W3As4Se12 (P31m) by optB86b-vdW -> formation energy -0.23 eV/atom